- Ga2AlIn5Te8 (space group C2): LDA (remark: doubtful: it includes the strain energy of another functional's geometry) ΔH_mix relative to In5Ga3Te8 (C2) and In5Al3Te8 (C2) 25.45 meV/atom